Calculated properties

dissociation of adsorbed Mo((CH3)3CN)2(N(CH3)2)2 into Mo((CH3)3CN)2(N(CH3)2) and N(CH3)2, both adsorbed, on molybdenum (110) precovered by 14.3 Zn atoms per square nanometre (surface cell area 1.75 nm²) was studied in rev-vdW-DF2 (remark: DFT didn't follow the whole path), where its Mo-N distance in the transition state (breaking bond) equals 3.24 Å, its magnitude of the transition state's imaginary frequency (rigid slab) equals 52 cm-1, its net Bader charge on the adsorbate in the transition state equals -0.48 e and its zero-point correction to the forward barrier equals -0.07 eV.